Simulation summary

Task: estimate the DFT (r2SCAN) result for an O atom (neighbours Zn at 1.86 Å (which has 3 O), Ga at 1.94 Å (6 O), Zn at 1.97 Å (4 O); 2.3 Å from the defect) at interstitial H (charge 0; as H on metal; nearest metals Zn at 1.7 Å, Zn at 2.6 Å, Ga at 2.9 Å, Ga at 3.2 Å and Zn at 3.3 Å) in amorphous mixed oxide of indium, gallium and zinc in the atomic proportions 1:2:1 (remark: a learned potential made the glass; the structure isn't a minimum in HSE06; this form is never the stable one in HSE06).
Answer: s-projected atomic spin population (PAW sphere) 0.007 electrons and p-projected spin density integrated over the atomic PAW sphere 0.217 electrons

Task: estimate the DFT (r2SCAN) result for an H atom (neighbours Zn at 1.75 Å (which has 5 O); nearest O at 2.28 and 2.49 Å) with the most spin in its sphere at interstitial H (charge 0; as H on metal; nearest metals Zn at 1.7 Å, Zn at 2.3 Å, In at 2.7 Å, Ga at 2.7 Å and Zn at 3.0 Å) in amorphous In-Ga-Zn oxide (In:Ga:Zn = 1:1:2) (remark: a learned potential made the glass; this form is never the stable one in HSE06).
Answer: s-projected atomic spin population (PAW sphere) 0.259 electrons

Q: What does DFT (r2SCAN) give for an In atom (neighbours O at 2.17, 2.17, 2.21, 2.21, 2.32 and 2.33 Å; H at 2.30 Å; nearest metal Zn at 3.21 Å; 2.3 Å from the defect) at interstitial H (charge 0; as H on metal; nearest metals Zn at 1.7 Å, In at 2.3 Å, Zn at 2.4 Å, Zn at 2.6 Å and In at 3.2 Å) in a-In-Zn-O (cation ratio In:Zn = 2:1) (remark: a learned potential made the glass; the structure isn't a minimum in HSE06; this form is never the stable one in HSE06)?
A: The s-projected atomic spin population (PAW sphere) is -0.004 electrons, the p-projected spin density integrated over the atomic PAW sphere is -0.002 electrons and the d component of the site-projected spin magnetisation (PAW sphere) is 0.004 electrons.

Q: What does DFT (r2SCAN) give for an O atom (neighbours Zn at 1.98 Å (which has 5 O), Zn at 2.00 Å (4 O), Zn at 2.01 Å (4 O), Zn at 2.01 Å (4 O); 2.49 Å from the defect) at interstitial H (charge 0; as H on metal; nearest metals Zn at 1.8 Å, Zn at 1.8 Å, Zn at 2.7 Å, Zn at 2.9 Å and Zn at 2.9 Å) in a-Ga-Zn-O (cation ratio Ga:Zn = 1:5) (remark: a learned potential made the glass; this form is never the stable one in HSE06)?
A: The s-projected atomic spin population (PAW sphere) is 0.004 electrons and the p-projected spin density integrated over the atomic PAW sphere is 0.108 electrons.

Q: What does LAK on r²SCAN geometries give for a Ga atom (neighbours O at 1.81, 1.84 and 1.86 Å; nearest metal Zn at 2.88 Å; 1.84 Å from the defect) with the most spin in its sphere at an O vacancy (charge +1; the missing O was bonded to 1 Ga and 3 Zn; nearest metals Ga at 1.8 Å, Zn at 1.9 Å, Zn at 2.4 Å, Zn at 2.4 Å and Zn at 3.3 Å) in amorphous In-Ga-Zn oxide (In:Ga:Zn = 2:1:3) (remark: a learned potential made the glass; it may ionize in a larger cell; this form is never the stable one in HSE06)?
A: The s-projected atomic spin population (PAW sphere) is 0.049 electrons, the p-projected spin density integrated over the atomic PAW sphere is 0.072 electrons and the d component of the site-projected spin magnetisation (PAW sphere) is 0.012 electrons.

Task: estimate the DFT (r2SCAN) result for an O atom (neighbours Ga at 1.98 Å (which has 5 O), Zn at 2.03 Å (4 O), Zn at 2.07 Å (4 O), In at 2.17 Å (6 O); 2.48 Å from the defect) at interstitial H (charge 0; as H on metal; nearest metals Zn at 1.7 Å, Zn at 1.7 Å, Ga at 3.0 Å, Zn at 3.3 Å and In at 3.4 Å) in a-InGaZnO4 at a low density of 5.53 g/cm³ (remark: a learned potential made the glass; the structure isn't a minimum in HSE06; this form is never the stable one in HSE06).
Answer: s-projected atomic spin population (PAW sphere) 0.005 electrons and p-projected spin density integrated over the atomic PAW sphere 0.093 electrons

Task: estimate the HSE06 on r²SCAN geometries result for an O atom (neighbours Ga at 1.83 Å (which has 4 O), Zn at 1.87 Å (3 O), Zn at 1.97 Å (4 O); 2.94 Å from the defect) at an O vacancy (charge +1; the missing O was bonded to 1 Ga and 2 Zn; nearest metals Zn at 1.6 Å, Ga at 1.8 Å, Zn at 2.4 Å, Ga at 3.2 Å and Zn at 3.4 Å) in a-Ga-Zn-O (cation ratio Ga:Zn = 1:2) (remark: a learned potential made the glass; this form is never the stable one in HSE06).
Answer: s-projected atomic spin population (PAW sphere) 0.003 electrons and p-projected spin density integrated over the atomic PAW sphere 0.072 electrons

Q: What does DFT (r2SCAN) give for an O atom (neighbours Ga at 1.85 Å (which has 3 O), Ga at 1.85 Å (4 O), Zn at 2.05 Å (4 O); 2.96 Å from the defect) at an O vacancy (charge +1; the missing O was bonded to 2 Ga and 2 Zn; nearest metals Ga at 1.8 Å, Zn at 1.9 Å, Ga at 2.4 Å, Zn at 2.4 Å and Ga at 3.5 Å) in amorphous mixed oxide of indium, gallium and zinc in the atomic proportions 1:3:6 (remark: a learned potential made the glass; this form is never the stable one in HSE06)?
A: The s-projected atomic spin population (PAW sphere) is 0.006 electrons and the p-projected spin density integrated over the atomic PAW sphere is 0.057 electrons.

Q: What does HSE06 on r²SCAN geometries give for a Ga atom (neighbours O at 1.82, 1.83 and 1.84 Å; nearest metal Ga at 2.67 Å; 1.9 Å from the defect) with the most spin in its sphere at an O vacancy (charge +1; the missing O was bonded to 2 Ga and 1 Zn; nearest metals Ga at 1.9 Å, Ga at 1.9 Å, Zn at 2.8 Å, Ga at 3.2 Å and Ga at 3.3 Å) in amorphous mixed oxide of indium, gallium and zinc in the atomic proportions 1:3:2 (remark: a learned potential made the glass; this form is never the stable one in HSE06)?
A: The s-projected atomic spin population (PAW sphere) is 0.057 electrons, the p-projected spin density integrated over the atomic PAW sphere is 0.099 electrons and the d component of the site-projected spin magnetisation (PAW sphere) is 0.016 electrons.

Q: What does DFT (r2SCAN) give for a Ga atom (neighbours O at 1.83, 1.88, 1.89 and 2.00 Å; nearest metal Ga at 2.93 Å; 2.23 Å from the defect) at an O vacancy (charge +1; the missing O was bonded to 1 In and 2 Ga; nearest metals Ga at 1.7 Å, Ga at 2.2 Å, In at 2.5 Å, Ga at 3.1 Å and Ga at 3.4 Å) in amorphous In-Ga-Zn oxide (In:Ga:Zn = 1:4:1) (remark: a learned potential made the glass; this form is never the stable one in HSE06)?
A: The s-projected atomic spin population (PAW sphere) is 0.005 electrons, the p-projected spin density integrated over the atomic PAW sphere is 0.010 electrons and the d component of the site-projected spin magnetisation (PAW sphere) is 0.004 electrons.

Task: estimate the LAK on r²SCAN geometries result for a Ga atom (neighbours O at 1.87, 1.91, 1.92, 2.01 and 2.06 Å; nearest metal Ga at 3.11 Å; 3.82 Å from the defect) at interstitial H (charge 0; as H on metal; nearest metals Zn at 1.8 Å, Ga at 2.6 Å, Ga at 2.7 Å, Ga at 2.8 Å and Ga at 2.9 Å) in a-Ga-Zn-O (cation ratio Ga:Zn = 1:1) (remark: a learned potential made the glass; this form is never the stable one in HSE06).
Answer: s-projected atomic spin population (PAW sphere) -0.001 electrons, p-projected spin density integrated over the atomic PAW sphere -0.001 electrons and d component of the site-projected spin magnetisation (PAW sphere) 0.001 electrons

Q: What does LAK on r²SCAN geometries give for an H atom (neighbours Ga at 1.71 Å (which has 3 O), Ga at 1.74 Å (4 O); nearest O at 2.50 and 2.58 Å) at an O vacancy holding one H (charge 0; as H on metal; the missing O was bonded to 3 Ga; nearest metals Ga at 1.8 Å, Ga at 1.8 Å, Ga at 1.9 Å, Ga at 3.1 Å and Ga at 3.7 Å) in am-Ga2O3 (remark: a learned potential made the glass; this form is never the stable one in HSE06)?
A: The s-projected atomic spin population (PAW sphere) is 0.000 electrons.